First-principles data

| compound | symmetry | case | theory | remark | result | measured |
|---|---|---|---|---|---|---|
| ordered W₀.₂₅Mo₀.₇₅N | P6̄m2 | +2.4% shear deformation between [112̄0] and [11̄00] | GGA-PBEsol | - | near-Fermi-level density of states (DOS, window half-width ≈ 0.2 eV) 0.360 states/eV per atom; strain energy 3.886 meV atom⁻¹; shear stress τ 5.258 GPa | - |
| Au₂NiAg | F4̄3m | - | GGA-PBEsol | doubtful | near-Fermi-level density of states (DOS, window half-width ≈ 0.2 eV) 0.531 states/eV per atom | - |
| NbSbBr | P3m1 | +1% (0001) biaxial strain, out-of-plane dimension fixed | AM05 | - | near-Fermi-level density of states (DOS, window half-width ≈ 0.2 eV) 0.749 states/eV per atom; mean Fermi velocity ⟨vF⟩ 3.321 10⁵ m/s | - |
| CdIn₂SnO₆ | P6̄m2 | - | r²SCAN | - | near-Fermi-level density of states (DOS, window half-width ≈ 0.2 eV) 0.093 states/eV per atom | - |
| GeSSe | - | sheet, constrained to the TiSSe lattice | GGA-PBEsol | - | near-Fermi-level density of states (DOS, window half-width ≈ 0.2 eV) 0.300 states/eV per atom | - |
| Zr₆BiSb | P6̄m2 | constrained to the Ti₆BiSb lattice | RPBE | - | near-Fermi-level density of states (DOS, window half-width ≈ 0.2 eV) 0.889 states/eV per atom | - |
| CuCdS₂ | P4̄m2 | under 6 GPa | r2SCAN+D3(BJ) | - | near-Fermi-level density of states (DOS, window half-width ≈ 0.2 eV) 0.691 states/eV per atom; mean Fermi velocity ⟨vF⟩ 3.311 10⁵ m/s | - |
| MgAlCH | P4/mmm | +1.5% [110] uniaxial strain | GGA-PBEsol | - | near-Fermi-level density of states (DOS, window half-width ≈ 0.2 eV) 0.112 states/eV per atom; strain energy 0.957 meV atom⁻¹; uniaxial tensile stress (negative in compression) 2.087 GPa | - |
| LiPd₃ | Pm3̄m | - | GGA-PBE | - | near-Fermi-level density of states (DOS, window half-width ≈ 0.2 eV) 0.989 states/eV per atom; mean Fermi velocity ⟨vF⟩ 3.068 10⁵ m/s | - |
| ordered Sn₀.₅Ge₀.₅Te | P4mm | - | rSCAN | - | near-Fermi-level density of states (DOS, window half-width ≈ 0.2 eV) 0.382 states/eV per atom; mean Fermi velocity ⟨vF⟩ 5.156 10⁵ m/s | - |
| ordered PtPdGe₀.₅Si₁.₅ | Pm | -2.4% (001) biaxial strain, out-of-plane dimension fixed | vdW-DF-cx | - | near-Fermi-level density of states (DOS, window half-width ≈ 0.2 eV) 0.268 states/eV per atom | - |
| face-centered cubic ruthenium metal | - | - | GGA-PBEsol | - | near-Fermi-level density of states (DOS, window half-width ≈ 0.2 eV) 1.050 states/eV per atom; mean Fermi velocity ⟨vF⟩ 6.944 10⁵ m/s; G_VRH 204.4 GPa; polycrystalline Young's modulus (Hill) 511.3 GPa; C11 521.0 GPa; C12 252.8 GPa | Ru (P63/mmc): shear modulus 172.6 GPa, Young's modulus 413.7 GPa (annealed) |